DFT results

| Formula | System | Functional | Remark | ΔRA relative to the clean boundary [fΩ m²] | Area-specific resistance [fΩ m²] | Average electron reflection coefficient [%] | G/A (Landauer) [×10¹⁵ S/m²] |
|---|---|---|---|---|---|---|---|
| B at the Σ5 (310)[001] symmetric tilt grain boundary in bcc W | interstitial, 3.15 solute atoms per nm² | PBEsol + spin-orbit coupling + Landauer transport | the same calculation in r2SCAN missed its lab check on pure metals' clean boundaries; the solute changed the boundary's structure; may not be converged | 0.25 | 1.49 | 54.6 | 0.3665 |
| substitutional Co on the Al site at the Σ7(321)[-111] symmetric tilt grain boundary in CsCl-type NiAl | 1.09 at/nm² of solute | r2SCAN + Landauer transport | this method missed its lab check on pure metals' clean boundaries; what a magnetic solute adds depends strongly on the functional; may not be converged | 0.022 | 0.761 | 44.3 | 0.5816 |
| Mg solute at the fcc Cu Σ3 (111)[1-10] STGB (coherent twin) | substitutional at Cu site, 6.02 solute atoms/nm² | r2SCAN + Landauer transport | this method missed its lab check on pure metals' clean boundaries; the solute hardly binds there; the solute's site lies off the boundary plane; may not be converged | 0.0489 | 0.0740 | 7.63 | 1.031 |
| Mn solute at the fcc Ir Σ3 (111)[1-10] STGB (coherent twin) | substitutional at Ir site, 3.12 solute atoms/nm² | PBEsol + Landauer transport | the same calculation in r2SCAN missed its lab check on pure metals' clean boundaries; what a magnetic solute adds depends strongly on the functional; may not be converged | 0.151 | 0.248 | 32.2 | 1.298 |
| Cl at the (11-24)[1-100] symmetric tilt grain boundary in hcp Ru | substituting for Ru, 1.55 solute atoms per nm² | LAK + Landauer transport | the same calculation in r2SCAN missed its lab check on pure metals' clean boundaries; may not be converged | 0.039 | 0.788 | 58.2 | 0.7386 |
| Mn replacing Si at the (113) twin boundary of C54-type TiSi2 | areal solute density 1.4 atoms/nm², lattice parameters ordered a < b < c | LAK + Landauer transport | the same calculation in r2SCAN missed its lab check on pure metals' clean boundaries; the solute changed the boundary's structure; may not be converged | 0.31 | 1.97 | 54.4 | 0.2755 |
| Si at the Σ5 (210)[001] symmetric tilt grain boundary in fcc Al | substituting for Al, 2.8 solute atoms per nm² | LAK + Landauer transport | the same calculation in r2SCAN missed its lab check on pure metals' clean boundaries; may not be converged | -0.003 | 0.447 | 38.2 | 0.8552 |
| L1₂ Al3Sc Σ3 (112)[1-10] symmetric tilt grain boundary with Ta replacing Sc | 0.61 at/nm² of solute | PBEsol + Landauer transport | the same calculation in r2SCAN missed its lab check on pure metals' clean boundaries; may not be converged | 0.030 | 1.77 | 50.0 | 0.2823 |
| Sn solute at the fcc Rh Σ3 (111)[1-10] STGB (coherent twin) | substitutional at Rh site, 1.33 solute atoms/nm² | r2SCAN + Landauer transport | this method missed its lab check on pure metals' clean boundaries; the solute hardly binds there; the solute's site lies off the boundary plane; may not be converged | 0.0819 | 0.156 | 25.6 | 1.646 |
| zinc at a Σ19 [1-10](116) symmetrical tilt grain boundary in body-centered cubic molybdenum | substitutional at Mo site, 3.27 solute atoms/nm² | r2SCAN + Landauer transport | this method missed its lab check on pure metals' clean boundaries; the solute changed the boundary's structure; may not be converged; the boundary changed form in its last relaxation | -0.065 | 0.786 | 49.3 | 0.6277 |